Simulation summary

NaMgSb (#129) by HSE06 -> calculated smallest valence-to-conduction band gap at the same k-point 1.734 eV
Zn3MoN4 (Pmn21), -2% biaxial strain in the (001) plane by r²SCAN+SOC -> calculated smallest valence-to-conduction band gap at the same k-point 2.706 eV
NbSe2Br2 (#12) by rev-vdW-DF2 -> calculated smallest valence-to-conduction band gap at the same k-point 0.681 eV
Li3ClI2 (#44), -1.5% (001) biaxial strain by WC -> calculated smallest valence-to-conduction band gap at the same k-point 4.203 eV
Lu2S2Te (Immm) by DD-r²SCANH -> calculated smallest valence-to-conduction band gap at the same k-point 3.270 eV
K3ScCl6 (#148) by LDA -> calculated smallest valence-to-conduction band gap at the same k-point 4.149 eV
Sc5GaN6 (Pmmm) by TPSSh -> calculated smallest valence-to-conduction band gap at the same k-point 0.977 eV
CsNa2YCl6 (#146) by TASK -> calculated smallest valence-to-conduction band gap at the same k-point 6.979 eV
TaS2IBr (#2) by HSE06+D3 -> calculated smallest valence-to-conduction band gap at the same k-point 2.420 eV
AgH4WNS4 (#82) by HSE06+D3(BJ) -> calculated smallest valence-to-conduction band gap at the same k-point 2.782 eV
α-MgSO4 by HSE06 -> calculated smallest valence-to-conduction band gap at the same k-point 7.881 eV
InGa2Al3Sb6 (Pmm2) by HSE06 -> calculated smallest valence-to-conduction band gap at the same k-point 1.152 eV
Zr2SnPtS8 (#156) by HSE12 -> calculated smallest valence-to-conduction band gap at the same k-point 2.271 eV
CaBi2O6 (#162), -0.5% (0001) biaxial strain by HSE06 -> calculated smallest valence-to-conduction band gap at the same k-point 3.193 eV, energy relative to the unstrained structure 0.596 meV atom⁻¹, mean in-plane stress (negative in compression) -1.304 GPa
Ag2CaSiSSe3 (#8) by HSE06 -> calculated smallest valence-to-conduction band gap at the same k-point 2.537 eV
rhombohedral InSe, uniaxially strained by -2% along [1-100] by HSE06+D3 -> calculated smallest valence-to-conduction band gap at the same k-point 1.359 eV, energy relative to the unstrained structure 2.360 meV atom⁻¹, uniaxial normal stress (compression negative) -1.232 GPa [experiment: unstrained InSe (rhombohedral, R3m): smallest direct gap = 1.35 eV]
ScAlN2 (R-3m), at 7.5 GPa by PBE0 -> calculated smallest valence-to-conduction band gap at the same k-point 4.632 eV
Pb3Sn3SeS5 (#8) by HSE06 -> calculated smallest valence-to-conduction band gap at the same k-point 1.297 eV
RbLiI2O6 (#6) by r²SCAN+rVV10 -> calculated smallest valence-to-conduction band gap at the same k-point 3.201 eV
Pb3S2Se (I4/mmm), at 2 GPa by SCAN+rVV10 -> calculated smallest valence-to-conduction band gap at the same k-point 0.373 eV
In2Ga2AsSbP2 (#6), at 2 gigapascals by HISS -> calculated smallest valence-to-conduction band gap at the same k-point 1.162 eV
Ge2BiSbSe5 (#8), uniaxially strained by -0.5% along [100] by evGW@r²SCAN -> calculated smallest valence-to-conduction band gap at the same k-point 0.466 eV
Cs2SrCdCl6 (Fm-3m), -1.6% biaxial strain in the (110) plane by HSE06 -> calculated smallest valence-to-conduction band gap at the same k-point 5.648 eV, energy relative to the unstrained structure 3.036 meV atom⁻¹, mean in-plane stress (negative in compression) -0.718 GPa
InGaAlSb3 (#36) by GGA-PBEsol -> calculated smallest valence-to-conduction band gap at the same k-point 0.230 eV